Computed values

[PBEsol] BaSr2Ti3O9 [Cmmm]: volume = 12.1 Å³ per atom
[HSE06] VSnSe4 [P2/m]: largest spin moment on one atom = 1.600 μB
[HSE06] GeZr2O6 [Immm]: calculated band gap = 2.04 eV
[PET-MAD-S 1.6 (machine-learned potential)] Sc2GaN3 [P4/mmm]: bulk modulus = 204 GPa